{"formula": "Np2H2Br3Cl", "sg": "P3m1", "xc": "r2SCAN+rVV10", "mh (∥ ab) [m_0]": 26}
{"formula": "Mg6In2Sn", "sg": "P42/mnm", "xc": "r²SCAN", "electronic density of states N(EF) with SO coupling [per eV per atom]": 0.43}
{"formula": "K2DyHoSe4", "sg": "P2/m", "xc": "r2SCAN+rVV10", "remark": "4f levels left out", "hull distance [meV/atom]": 0.0, "mass density [g cm⁻³]": 5.30}
{"formula": "MnNi4Ir", "sg": "Cmmm", "xc": "r²SCAN", "unscreened Drude plasma frequency ħω_p [eV]": 4.55, "minimum unscreened plasma energy over polarizations [eV]": 4.03, "plasmonic quality factor −ε1/ε2 at 633 nm": 0.28, "fraction of incident sunlight absorbed by an opaque specimen [%]": 32, "light transmittance τv of a 10 nm layer [%]": 16, "width of the hyperbolic region [eV]": 0.00}
{"formula": "NiAuSe2", "sg": "P21/m", "xc": "r²SCAN", "calculated energy gap [eV]": 0.0}
{"formula": "Ca3Ni7Al2", "sg": "R-3m", "xc": "r²SCAN", "principal EFG component Vzz at the Al site [×10²¹ V/m²]": -2.80, "ηQ(Al)": 0.00, "absolute value of eQV_zz/h at the aluminum nucleus [MHz]": 9.91, "highest Al NQR frequency [MHz]": 2.97}
{"formula": "RbNiI3", "sg": "P63/mmc", "xc": "r2SCAN+U+rVV10", "calculated energy gap [eV]": 1.7}
{"formula": "RhPS", "sg": "P213", "xc": "r2SCAN shifted to the HSE06 gap", "direct contribution to the absorption coefficient at 589 nm [per μm]": 0.00, "ideal solar cell efficiency for a 0.5 μm thick absorber with direct absorption only [%]": 11.4}
{"formula": "AcGaRuO6", "sg": "P-31c", "xc": "r²SCAN", "principal EFG component Vzz at the Ru site [×10²¹ V/m²]": -12.7, "ηQ(Ru)": 0.14, "absolute value of eQV_zz/h at the ruthenium nucleus [MHz]": 141, "highest Ru NQR frequency [MHz]": 42.2, "principal EFG component Vzz at the O site [×10²¹ V/m²]": 6.56, "ηQ(O)": 0.30}
{"formula": "Mn3Ru4Al", "sg": "Pmmm", "xc": "r²SCAN", "Mn 3d contribution to N(EF) in states per eV per Mn atom": 0.37, "Ru 4d contribution to N(EF) in states per eV per Ru atom": 0.68, "Al 3p contribution to N(EF) in states per eV per Al atom": 0.19}
{"formula": "C14H13F2N3O2S", "sg": "P-1", "xc": "r2SCAN+rVV10", "m* of holes at 20° from the a-axis [m_0]": 24}
{"formula": "Tl6SeS2", "sg": "P31m", "xc": "r2SCAN+rVV10", "shear modulus [GPa]": 10.1, "Young modulus [GPa]": 26.3, "ν": 0.31, "mass density [g cm⁻³]": 8.58, "incompressibility K [GPa]": 22.4, "A^U": 2.0}
{"formula": "Li3UN3", "sg": "Pm-3m", "xc": "r²SCAN", "Li–N nearest-neighbor distance [Å]": 2.18, "U–N nearest-neighbor distance [Å]": 2.18}
{"formula": "Ta10Nb", "sg": "C2/m", "xc": "r²SCAN", "imaginary dielectric function ε2 (interband only) at 0.5 eV": 17, "imaginary dielectric function ε2 (interband only) at 0.75 eV": 7.2, "imaginary dielectric function ε2 (interband only) at 1 eV": 6.5, "imaginary dielectric function ε2 (interband only) at 1.25 eV": 7.4, "imaginary dielectric function ε2 (interband only) at 1.5 eV": 7.3, "imaginary dielectric function ε2 (interband only) at 2 eV": 6.0}
{"formula": "CaNiZn2", "sg": "Cmcm", "xc": "r²SCAN", "number of 3d electrons per nickel atom in filled states": 9.2, "mean energy of the filled nickel 3d states measured from the Fermi level [eV]": -1.67, "number of 3d electrons per zinc atom in filled states": 10, "mean energy of the filled zinc 3d states measured from the Fermi level [eV]": -7.32}
{"formula": "CaZn3Al2", "sg": "Cmcm", "xc": "r²SCAN", "ρλ product along the least favorable axis [×10⁻¹⁶ Ω m²]": 48.4}
{"formula": "Hg2C2S3I4", "sg": "P21/c", "xc": "HSE", "calculated energy gap [eV]": 2.5}
{"formula": "GdCu3(OH)6Cl3", "sg": "P-3m1", "xc": "r²SCAN", "compression modulus [GPa]": 65}
{"formula": "AgInSnSe4", "sg": "I-4", "xc": "r2SCAN+rVV10", "centre of gravity of the occupied Sn 5s states with respect to the top of the valence band [eV]": -7.91, "number of 5p electrons per tin atom in filled states": 2.0, "number of 4p electrons per selenium atom in filled states": 4.5, "centre of gravity of the occupied Se 4p states with respect to the top of the valence band [eV]": -2.39}
{"formula": "CoPd5Se", "sg": "P4/mmm", "xc": "r²SCAN", "cell volume per atom [Å^3/atom]": 16}
{"formula": "KLiTcF6", "sg": "P-31c", "xc": "r²SCAN", "VB1–VB2 splitting in the spin channel of the VBM [eV]": 0.00, "separation of the valence-band edges of the two spin channels [eV]": 2.84}
{"formula": "Pd4PtBi2", "sg": "C2/m", "xc": "r²SCAN", "remark": "metallic, and in good metals electrons carry most of the heat", "B/G": 4.42, "longitudinal speed of sound [km/s]": 3.57, "transverse elastic wave velocity vt [km/s]": 1.49, "average sound velocity [km/s]": 1.68, "Debye temperature (ΘD) [K]": 188, "glass limit of κ_lat [W/mK]": 0.51}
{"formula": "LaSc3Al8", "sg": "P3m1", "xc": "r²SCAN", "mean Bader atomic volume of lanthanum [Å3]": 22.8, "mean Bader atomic volume of scandium [Å3]": 13.2, "mean Bader atomic volume of aluminum [Å3]": 21.0}
{"formula": "Ti4ZnGa5", "sg": "P4/m", "xc": "r²SCAN", "imaginary dielectric function ε2 (interband only) at 3 eV": 16, "imaginary dielectric function ε2 (interband only) at 5 eV": 15}
{"formula": "K2GaTiCl6", "sg": "P-1", "xc": "r2SCAN+U+rVV10", "Ti–Cl nearest-neighbor distance [Å]": 2.41, "Ga–Cl nearest-neighbor distance [Å]": 2.86, "K–Cl nearest-neighbor distance [Å]": 3.14}
{"formula": "Sr2Cu2Sn", "sg": "C2/c", "xc": "r²SCAN", "absolute value of eQV_zz/h at the copper nucleus [MHz]": 44.0, "highest Cu NQR frequency [MHz]": 22.1, "principal EFG component Vzz at the Sn site [×10²¹ V/m²]": 3.31, "ηQ(Sn)": 0.14}
{"formula": "ScZnInSn", "sg": "Pmmm", "xc": "r²SCAN", "imaginary dielectric function ε2 (interband only) at 3 eV": 14, "imaginary dielectric function ε2 (interband only) at 5 eV": 7.7}
{"formula": "BaAg2Al5", "sg": "Immm", "xc": "r²SCAN", "L* value": 84, "CIE a*": -2, "CIE 1976 b* coordinate": 1, "CIELAB chroma": 2}
{"formula": "LaTiTaGe2", "sg": "I-4m2", "xc": "r²SCAN", "electronic density of states N(EF) with SO coupling [per eV per atom]": 0.64}
{"formula": "V2MoZn", "sg": "P4/mmm", "xc": "r²SCAN", "principal EFG component Vzz at the V site [×10²¹ V/m²]": -0.81, "ηQ(V)": 0.00, "absolute value of eQV_zz/h at the vanadium nucleus [MHz]": 1.02, "highest V NQR frequency [MHz]": 0.219, "principal EFG component Vzz at the Mo site [×10²¹ V/m²]": 4.40, "ηQ(Mo)": 0.00}
{"formula": "La3YMg4", "sg": "P4/mmm", "xc": "r²SCAN", "yttrium site moment [μB]": -0.08}
{"formula": "RbKSrCl4", "sg": "I4mm", "xc": "HSE", "calculated minimum direct band gap [eV]": 5.97, "calculated band gap in the presence of spin-orbit coupling [eV]": 5.88}